Calculated properties

| compound | symmetry | system | theory | remark | surface energy [J/m²] |
|---|---|---|---|---|---|
| KNa<sub>2</sub>VO<sub>4</sub> | I-42m, #121 | (100) surface, t<sub>film</sub> = 5.7 Å | vdW-DF-cx | doubtful: it includes the strain energy of another functional's geometry | 0.6 |
| KGaPo<sub>2</sub> | I4/mcm, #140 | (101) surface, t<sub>film</sub> = 8.2 Å | optB88-vdW | doubtful: it includes the strain energy of another functional's geometry | 0.4 |
| ZrIn<sub>3</sub> | I4/mmm, #139 | (100) surface, t<sub>film</sub> = 10.6 Å | DFT-r2SCAN | - | 1.2 |
| Fr<sub>2</sub>ScAgCl<sub>6</sub> | Fm-3m, #225 | (110) surface, t<sub>film</sub> = 7.3 Å | DFT-PBEsol | - | 0.2 |
| CdBiS<sub>2</sub>Cl | C2/m, #12 | (010) surface, t<sub>film</sub> = 7.9 Å | DFT-PBEsol | - | 0.3 |
| dysprosium tantalate (DyTaO<sub>4</sub>) | P2/c, #13 | (010) surface, t<sub>film</sub> = 5.4 Å | DFT-r2SCAN | not the ground state | 0.8 |
| Pt<sub>3</sub>Al<sub>2</sub> | P6<sub>3</sub>/mmc, #194 | (10-10) surface, t<sub>film</sub> = 9.3 Å | DFT-PBEsol | - | 1.9 |
| ordered IrIn<sub>0.2</sub>Ga<sub>0.8</sub> | P4/mmm, #123 | (110) surface, t<sub>film</sub> = 8.5 Å | DFT (LDA) | doubtful: it includes the strain energy of another functional's geometry | 2.0 |
| AgAlTe2 | Pmn21 | (110) surface, 7.9 Å film | SevenNet-0 (machine-learned potential) | - | 0.1 |
| V<sub>2</sub>AuS<sub>4</sub> | Imm2, #44 | (100) surface, t<sub>film</sub> = 7.8 Å | DFT-PBEsol | - | 1.2 |
| Pb<sub>2</sub>HgO<sub>2</sub>Cl<sub>2</sub> | C2/m, #12 | (010) surface, t<sub>film</sub> = 9.7 Å | MS2 | doubtful: it includes the strain energy of another functional's geometry | 0.4 |
| Ni<sub>8</sub>Ga<sub>2</sub>Sb | C2/m, #12 | (001) surface, t<sub>film</sub> = 10.9 Å | DFT-HSE06 | doubtful: it includes the strain energy of another functional's geometry | 2.0 |